| Formula | Space group | System | Method | Result |
|---|---|---|---|---|
| ZrTiN | Pmn21 | neutral Ti-on-Zr antisite, 24-atom cell | r²SCAN | average outward movement of the atoms coordinating the defect site -0.078 Å; largest displacement of a host atom 0.094 Å |
| L10 FePd (110) | P4/mmm, tetragonal | 3.8 Å film | GGA-PBE | surface formation energy 1.73 J m-2 |
| Co3NiGe2 | Pm, monoclinic | - | SCAN | electronic density of states near the Fermi level (within about 0.4 eV) 0.556 states/eV per atom; spin polarization near the Fermi level -20.38 %; highest spin moment of any atom 1.274 μB |
| Ta4NbVC2N4 | P3m1 | - | GGA-PBE | cell volume per atom 10.8 Å3/atom |